Calculated properties

Si(100)-2×1 surface with one NH$_2$ and one H per dimer and all NH$_2$ groups aligned on one side of the row, reaction N-H* + Ti(NMe2)4 → N-Ti(NMe2)3* + HNMe2 (first ligand exchange), simulation cell of area 1.18 nm²; RPBE//r²SCAN+rVV10 (remark: r2SCAN+rVV10 missed its lab check on barriers); E$_a$ (from the adsorbed state) 1.25 eV; ΔE$_{TS}$ (vs. separated reactants) 1.79 eV; E(TS) − E(adsorbed products) 0.42 eV; overall kinetic barrier (largest E$_{later}$ − E$_{earlier}$ over all pairs of states, counting desorption) 1.79 eV
MgF$_2$(110) surface, ligand transfer F* + SiBr4 → Br* + SiFBr3, which hands Br to a top Mg atom (originally bonded to 5 F), cell area 1.58 nm²; ωB97M-V//r²SCAN+rVV10 (remark: r2SCAN+rVV10 missed its lab check on barriers); intrinsic activation energy (relative to the adsorbed reactant) 0.66 eV; ΔE$_{TS}$ (relative to the separated reactants) -0.10 eV; reverse reaction barrier with the products still adsorbed 0.54 eV
bare α-Al2O3(0001), reaction SiCl4 → SiCl3* + Cl* (dissociative adsorption), 1.37 nm² cell; r²SCAN+rVV10 (remark: this method missed its lab check on barriers); E$_a$ (from the adsorbed state) 0.74 eV; ΔE$_{TS}$ (vs. separated reactants) 0.03 eV; activation energy of the backward reaction 1.98 eV; overall barrier height, max(E$_j$ − E$_i$) over all states i and later states j 0.74 eV
α-cristobalite SiO2(101) with 4.9 single silanols per nm², reaction O-Co(C5H5)* + HCOOH → O-Co(O2CH)* + CpH (co-reactant's ligand exchange; following O-H* + CoCp2 → O-Co(C5H5)* + CpH; the grafted Co is bonded to one O and one OH of the surface), 1.63 nm² cell; r²SCAN+rVV10 (remark: this method missed its lab check on barriers; a lower path may exist; a spin crossing wasn't calculated; its electronic state is in doubt; the reference surface isn't in its lowest form); activation barrier from the adsorbed state 0.77 eV; energy of the transition state above the separated reactants -0.31 eV; overall kinetic barrier for reaction and desorption (largest cumulative climb between any state and a later one) 1.01 eV
amorphous Si3N4 with 4.3 NH2 and 4.3 NH per nm², etch step (*N)2(*NH)Si(NH2) + H2O(g) → (*N)2(*NH)Si(OH) + NH3(g) (H2O replacing NH2), at the Si that starts bonded to N at 1.71, N at 1.71, N at 1.81 and N at 1.85 Å, whose 1.71 Å bond breaks, 1.16 nm² cell; HSE06-D3(BJ)//r²SCAN+rVV10 (remark: r2SCAN+rVV10 missed its lab check on barriers; its edge-sharing tetrahedra may be unusually reactive; one patch of a glass that a learned potential made; one site of one small amorphous model; other bonds change too; the surface is metastable, as it has a lower form); energy barrier from the adsorbed reactants to the transition state 1.68 eV
F-terminated Ge(110) (one F per surface Ge atom), etch step (*Ge)(*GeF)2GeF + H2O(g) → (*Ge)(*GeF)GeF(OH) + *GeHF (H2O breaking the Ge-Ge chain bond), in-plane cell area of 1.36 nm²; RPBE//r²SCAN+rVV10 (remark: r2SCAN+rVV10 missed its lab check on barriers); energy barrier from the adsorbed reactants to the transition state 2.00 eV; ΔE$_{TS}$ vs. isolated reactants 1.88 eV; reverse activation barrier 0.61 eV
InP(110) at zero adsorbate coverage, etch step CF4(g) → CF3 (on 1 P) + F (on 1 In) (CF4 breaking its C-F bond), cell area 1.47 nm²; r²SCAN+rVV10 (remark: not checked against measurements); intrinsic activation energy (relative to the adsorbed reactant) 2.41 eV; ΔE$_{TS}$ (relative to the separated reactants) 2.16 eV; reverse activation barrier, E$_a$,rev 2.70 eV; highest overall barrier between any state and a later state on the energy profile 2.41 eV
hydroxylated monoclinic HfO$_2$($\bar{1}$11) surface bearing 2.3 terminal OH and 2.3 bridging OH per nm², reaction O-H* + NbF5 → O-NbF4* + HF (first ligand exchange), simulation cell of area 1.31 nm²; HSE06-D3(BJ)//r²SCAN+rVV10 (remark: r2SCAN+rVV10 missed its lab check on barriers; other bonds change too); E$_a$ (from the adsorbed state) 1.02 eV; overall kinetic barrier (largest E$_{later}$ − E$_{earlier}$ over all pairs of states, counting desorption) 1.12 eV
H-covered Si$_{0.5}$Ge$_{0.5}$(100) surface (2×1, 1 H on each dimer atom), etch step (*Ge)2(*SiH)Ge(OH) + H2O(g) + H2O(g) → (*Ge)(*SiH)Ge(OH)2 + *GeH + H2O(g) (H2O breaking the Ge-Ge back bond, with a second H2O as the proton's relay), in-plane cell area of 1.22 nm²; RPBE//r²SCAN+rVV10 (remark: r2SCAN+rVV10 missed its lab check on barriers; one random arrangement of the alloy); energy barrier from the adsorbed reactants to the transition state 1.88 eV; ΔE$_{TS}$ vs. isolated reactants 1.78 eV; E(TS) − E(adsorbed products) 0.99 eV